{"compound": "Sb2SSeTe", "system": "neutral missing Te atom (VTe) (6-fold site) in a sheet, 20-atom host supercell, chemical potentials taken from the elemental phases", "method": "DFT-PBEsol", "E_f [eV]": 1.47}